Formula & Symmetry & System & Theory & Remark & Result \\
\hline
scission of chemisorbed SiI2OH into adsorbed SiIOH and adsorbed I on CsCl-type RuSi(110) with Ru/Si termination & - & - & harmonic transition-state theory on rev-vdW-DF2 & this method missed its lab check on barriers & log10 of the forward rate constant in s⁻¹ (200 °C) 10.7; log10 of the forward rate constant in s⁻¹ (300 °C) 11.0; log10 of the forward rate constant in s⁻¹ (400 °C) 11.2; log10 of the backward rate constant in s⁻¹ (300 °C, per site at unit coverages) 11.5 \\
bulk Ge (Fd-3m) containing In_Ge defects at a site fraction of 1.56% (6.8×10²⁰ cm⁻³) & - & neutral dopants in a periodic supercell, undoped r2SCAN lattice parameters, without SOC, CBM taken at L & r²SCAN & the same calculation in HSE06 missed its lab check; the band edge that is followed isn't the host's outermost in this method & calculated change in the band gap on doping (between the host-like band edges) -0.070 eV \\
low-k organosilicate glass (SiCOH) with a 1:1 CH3:Si ratio (Si22C22O33H66 supercell) & - & reaction Si-CH3 + HCl → Si-Cl + CH4 of one molecule with one Si-CH3 bond, attack on Si bonded to 3 O and 1 C, cleaving one typical 1.84 Å bond to C that carries 3 H and 1 Si, at 109°, 112° and 112° to that bond & r2SCAN+rVV10 & barely checked against measurements; the glass is a bond-switching model; probably about 0.2 eV too low, to judge by coupled cluster on molecules & transition-state energy (relative to the free gas and the empty glass) 1.60 eV; activation barrier (from the molecule's lowest state beside the bond) 2.09 eV \\
gas-phase reaction e + ZrF3Cl → ZrF2Cl + F⁺ + 2e & - & - & ωB97M-V//ωB97X-D3(BJ) & not checked against measurements & thermochemical threshold energy at 0 K 24.05 eV \\
germanium-silicon bond oxidation reaction between HO2⁻(aq) and Ge(OSiH3)2(SiH3)-SiH3 (cluster representation of SiGe with its native oxide on top) & - & multistep oxidation in 1 M etchant with 3 extra explicit solvent waters & LC-ωPBE-D3(BJ)/SMD//B3LYP-D4 & this method missed its lab check; the change with temperature is unreliable; ωB97M-V's barriers for Ge and SiGe are far above those from measured etch rates & log10 of the Eyring rate per bond in s⁻¹ (80 °C, 1 mol/L of etchant) 4.3 \\
gas-phase reaction ZnCl(iPr-amd) → ZnCl + iPr-amd & - & iPr-amd: N,N'-diisopropylacetamidinato & a collision-limit estimate on r2SCAN-D4//PBE0-D3(BJ) & not checked against measurements & log10 of an upper bound on the high-pressure rate constant in s⁻¹ (200 °C) -19.5; log10 of an upper bound on the high-pressure rate constant in s⁻¹ (300 °C) -12.8; log10 of an upper bound on the high-pressure rate constant in s⁻¹ (400 °C) -8.0 \\
α-cristobalite SiO2(101) with 4.9 single silanols per nm² & - & reaction O-GaMe2* + NH3 → O-GaMe(NH2)* + CH4 (co-reactant's ligand exchange; following O-H* + GaMe3 → O-GaMe2* + CH4; the grafted Ga is bonded to one O and one OH of the surface), 1.63 nm² cell & transition-state theory on HSE06-D3(BJ)//r2SCAN+rVV10 & r2SCAN+rVV10 missed its lab check on barriers & log10 of the rate of crossing the barrier in s⁻¹ (from the gas at 1 Torr, per free site, 300 °C) -1.1; log10 of the rate of crossing the barrier in s⁻¹ (from the gas at 1 Torr, per free site, 400 °C) -0.7; log10 of the rate constant of crossing the barrier in s⁻¹ (from the adsorbed state, 100 °C) -5.9; log10 of the rate constant of crossing the barrier in s⁻¹ (from the adsorbed state, 200 °C) -2.3; log10 of the rate constant of crossing the barrier in s⁻¹ (from the adsorbed state, 300 °C) 0.1; log10 of the rate constant of crossing the barrier in s⁻¹ (from the adsorbed state, 400 °C) 1.7 \\
gaseous RuF2Cl & - & name: chlorodifluororuthenium & ωB97M-V//ωB97X-D3(BJ) & a ground state's spin is unsure & change in the cation's energy on relaxing from the neutral's geometry -0.13 eV \\
amorphous InGaZnO4 of low density (4.75 g/cm³) & - & O atom (bonded to 1 In, 1 Ga and 1 Zn; 3.90 Å from the defect) at an O vacancy holding one H (charge -1; as H on metal; the missing O was bonded to 2 In, 1 Ga and 1 Zn; nearest metals Ga at 1.7 Å, Zn at 2.6 Å, In at 2.6 Å, In at 3.0 Å and Zn at 3.4 Å) & r²SCAN & not checked against measurements; a learned potential made the glass; it may ionize in a larger cell; metals trap two of the electrons, and in HSE06 such forms are almost never as stable as charge +1; includes a lasting rearrangement of the glass; without the cell's charged background, about 0.2 eV higher per unit of positive charge; with the core hole its sign may differ & initial-state O 1s binding-energy shift (relative to its element's mean in the defect-free film) -0.12 eV; initial-state O 1s binding-energy shift (relative to the same atom without the defect) -0.58 eV \\
gas-phase bond fission of GeBrI3 yielding GeBrI2 + I & - & - & B2GP-PLYP-D3(BJ)//ωB97X-D3(BJ) & not checked against measurements & bond dissociation energy at 0 K 2.37 eV \\
the reaction cyclo[C(CCH)CHCH(O)CHCH]* → cyclo[C(CC)CHCH(O)CHCH]* + H* on Ru(10-11) & - & - & harmonic transition-state theory on optB88-vdW//rev-vdW-DF2 & the same calculation in rev-vdW-DF2 missed its lab check on barriers & log10 of the forward rate constant in s⁻¹ (200 °C) 6.2; log10 of the forward rate constant in s⁻¹ (300 °C) 7.4; log10 of the forward rate constant in s⁻¹ (400 °C) 8.3; log10 of the backward rate constant in s⁻¹ (300 °C, per site at unit coverages) 6.1 \\
gallium arsenide (GaAs) & F-43m, no. 216 & ordered substitutional alloy with Zn occupying 1/8 of the Ga sites, neutral Ga7ZnAs8 supercell, space group F-43m, uniaxial tension along [111], all other stress components relaxed & PBEsol & - & true tensile stress (at 15% tensile strain) 12.7 GPa; true tensile stress (at 17.5% tensile strain) 13.1 GPa; true tensile stress (at 18.8% tensile strain) 13.0 GPa; true tensile stress (at 20% tensile strain) 10.4 GPa \\
interstitial hydrogen near the interface between amorphous Al2O3 and the underlying amorphous InGaZn4O7 & - & distance to interface 2 = 1.7 Å, in a-InGaZn4O7, CN(O) = 1 at q = +1, CN(Zn) = 2 at q = -1 & HISS & one site in one model; a metastable level in HSE06; the same calculation in HSE06 missed its lab check & transition level above valence band of amorphous InGaZn4O7 (0/-1) 2.02 eV \\
gaseous NiF(acac) & - & name: (acetylacetonato)fluoronickel & r2SCAN-D4//ωB97X-D3(BJ) & not checked against measurements; the double hybrid and the other functionals disagree & vertical electron affinity 1.23 eV \\
aluminum nitride (AlN) & P6_3mc, no. 186 & hexagonal wurtzite, hydrostatic pressure held at 4 GPa, shear in the (0001)[1-100] system, other stresses kept at their hydrostatic values, stress and strain zeroed after pressurization & r²SCAN & - & strain normal to the plane (at 1.4% shear strain) 0.0 %; strain normal to the plane (at 3.5% shear strain) 0.1 %; strain normal to the plane (at 7% shear strain) 0.3 %; strain normal to the plane (at 10.5% shear strain) 0.6 %; strain normal to the plane (at 14% shear strain) 1.0 %; strain normal to the plane (at 17.5% shear strain) 1.3 % \\
the gas-phase dissociation As(NCO)3⁻ → As(NCO)2⁻ + NCO & - & - & ωB97M-V//ωB97X-D3(BJ) & not checked against measurements & dissociation energy at 0 K 2.96 eV \\
gaseous Ni(CO)3(NH3) & - & name: amminetricarbonylnickel & ωB97M-V without VV10//ωB97X-D3(BJ) & - & dipole moment 4.73 D \\
aqueous conversion of [Cu(CH4N2S)(H2O)5]²⁺ (octahedral, doublet, ligand bound by 1 S) to [Cu(CH4N2S)(H2O)4]²⁺ (square pyramidal, doublet, ligand bound by 1 S) & - & balanced by liquid water; ligand, in any protonation state: thiourea & LC-ωPBE-D3(BJ)/SMD//B3LYP-D4 with no outer waters & not checked against measurements; a structure keeps a stray imaginary mode & standard Gibbs energy change at 25 °C -8.4 kJ/mol \\
elementary step CH2NH2* → CH2* + NH2* on RhAl(110) with mixed Al/Rh termination & - & - & r2SCAN+rVV10//rev-vdW-DF2 & not checked against measurements & reaction energy (each species adsorbed separately) 0.07 eV \\
intermediate of the gas-phase ligand exchange Sc(N(CH3)2)3 + AlH3 → ScH(N(CH3)2)2 + AlH2(N(CH3)2) & - & spin multiplicity 1, containing both the breaking and the forming bonds & ωB97X-D3(BJ) & - & Sc-N distance (bond that the reaction breaks) 2.21 Å; Sc-N Mayer bond order (bond that the reaction breaks) 0.43; Al-H distance (bond that the reaction breaks) 1.71 Å; Al-H Mayer bond order (bond that the reaction breaks) 0.56; Sc-H distance (bond that the reaction forms) 2.03 Å; Sc-H Mayer bond order (bond that the reaction forms) 0.41 \\
Ge(100)-(2×1) with 0.5 ML OH and 0.5 ML H (one of each on every dimer, OH all on one side of the row) & - & band of the torsion of OH bonded to Ge (one mode per cell) at the reacting site after the step O-H* + HfCl4 → O-HfCl3* + HCl, cell covering 1.3 square nanometres & rev-vdW-DF2 & not checked against measurements; the product may have lower forms & infrared intensity (per cell, field normal to the surface) 3.0 km/mol \\
In-Ga-Zn oxide (amorphous, 2:1:2 metal atomic ratio) & - & O atom (neighbours Ga at 1.81 Å (which has 5 O), Ga at 1.83 Å (3 O), Zn at 2.04 Å (5 O); 2.73 Å from the defect) at an O vacancy (charge +1; the missing O was bonded to 1 In and 2 Ga; nearest metals Ga at 1.6 Å, Ga at 2.0 Å, In at 2.5 Å, Zn at 3.4 Å and Zn at 3.5 Å) & r²SCAN & not checked against measurements; a learned potential made the glass; the structure isn't a minimum in HSE06; it may ionize in a larger cell; this form is never the stable one in HSE06 & isotropic ¹⁷O hyperfine coupling -49.5 MHz; principal ¹⁷O hyperfine value (smallest in size) -39.2 MHz; principal ¹⁷O hyperfine value (middle in size) -39.6 MHz; principal ¹⁷O hyperfine value (largest in size) -69.8 MHz \\
cubic ZrO2 (111) slab model (space group P-43m, 5 cation layers, no substrate) & - & after replacement of 2 O with 2 NH per 45 Å² on each of the two surfaces & r2SCAN on r2SCAN+rVV10 geometries & not checked against measurements & energy of the crystal that it was cut from relative to the bulk monoclinic (P21/c) phase 112.2 meV per cation \\
hydroxylated monoclinic HfO2(-111), with 2.3 terminal OH and 2.3 bridging OH per nm² & - & reaction O-H* + Hf(MeCp)2Me(OMe) → O-Hf(MeCp)2(OMe)* + CH4 (first ligand exchange), 1.31 nm² cell & transition-state theory on HSE06-D3(BJ)//r2SCAN+rVV10 & r2SCAN+rVV10 missed its lab check on barriers; a higher saddle may lie on the way; other bonds change too & log10 of the rate constant of crossing the barrier in s⁻¹ (from the adsorbed state, 100 °C) 3.5; log10 of the rate constant of crossing the barrier in s⁻¹ (from the adsorbed state, 200 °C) 5.6; log10 of the rate constant of crossing the barrier in s⁻¹ (from the adsorbed state, 300 °C) 6.9; log10 of the rate constant of crossing the barrier in s⁻¹ (from the adsorbed state, 400 °C) 7.9 \\
step Cu(CH3N(CH3)CH2CH(CH2)O)* → Cu* + CH3N(CH3)CH2CH(CH2)O* on the Al-terminated θ-CuAl2(001) surface & - & - & r2SCAN+rVV10//rev-vdW-DF2 & the same calculation in rev-vdW-DF2 missed its lab check & activation barrier from the adsorbed reactant 0.54 eV \\
the gas-phase reaction [FeI2]2 → 2 FeI2 & - & - & ωB97M(2)//PBE0-D3(BJ) & a ground state's spin is unsure & dissociation enthalpy at 298 K 169.5 kJ/mol \\
bare Mo(110) slab & - & reaction MoO2(acac)2 → C10H13MoO6* + H* (by C-H scission; MoO2(acac)2 = bis(acetylacetonato)dioxomolybdenum) at a full inhibitor layer of bis(dimethylamino)dimethylsilane (bound by SiMe2(NMe2)2 → SiC6H17N2* + ½ H2; 2.0 per nm²), cell footprint 1.54 nm² & rev-vdW-DF2//r2SCAN+rVV10 & not checked against measurements; a product has no bond to the surface, and might desorb; the inhibitors move aside, over an unknown barrier & reaction energy (from the separated reactants to the adsorbed products) -0.89 eV \\
tantalum nitride (TaN) & P-6m2, no. 187 & WC-type phase, under pure shear stress on (10-10) along [-12-10] & r²SCAN & - & true shear stress (at 1.4% shear strain) 3.22 GPa; true shear stress (at 3.5% shear strain) 8.33 GPa; true shear stress (at 7% shear strain) 16.9 GPa; true shear stress (at 10.5% shear strain) 24.7 GPa; true shear stress (at 14% shear strain) 31.6 GPa; true shear stress (at 17.5% shear strain) 37.2 GPa \\
gaseous PtBr2(CO)⁺ & - & cation of: dibromo(carbonyl)platinum & ωB97M-V//ωB97X-D3(BJ) & - & ground-state spin multiplicity 2 \\
electron attachment to an isolated BH(NH2)2 molecule with dissociation into neutral BH(NH2) and the NH2⁻ anion & - & - & B2GP-PLYP-D3(BJ)//ωB97X-D3(BJ) & not checked against measurements & thermochemical threshold energy at 0 K 4.81 eV \\
a-GaZnO (Ga:Zn = 1:5) & - & Zn atom (neighbours O at 1.90, 1.93, 2.01 and 2.11 Å; nearest metal Zn at 2.87 Å; 5.01 Å from the defect) at an O vacancy (charge +1; the missing O was bonded to 1 Ga and 3 Zn; nearest metals Ga at 1.8 Å, Zn at 2.3 Å, Zn at 2.3 Å, Zn at 2.4 Å and Zn at 3.5 Å) & HSE06 on r2SCAN geometries & not checked against measurements; a learned potential made the glass; the isotropic part lacks core polarization; this form is never the stable one in HSE06 & isotropic ⁶⁷Zn hyperfine coupling 12.4 MHz; principal ⁶⁷Zn hyperfine value (smallest in size) 11.5 MHz; principal ⁶⁷Zn hyperfine value (middle in size) 11.8 MHz; principal ⁶⁷Zn hyperfine value (largest in size) 13.9 MHz \\
amorphous SiO2 with one OH group to six Si (modelled as Si36O75H6) & - & one Kr atom & transition-state theory on r2SCAN on r2SCAN+rVV10 geometries & not checked against measurements; the glass is a bond-switching model; uncertain by an order of magnitude or more; a real film may be far more permeable & log10 of the permeability in mol/(m s Pa) (dilute gas, 200 °C, median over 5 cells) -31.9; log10 of the permeability in mol/(m s Pa) (dilute gas, 400 °C, median over 5 cells) -26.7 \\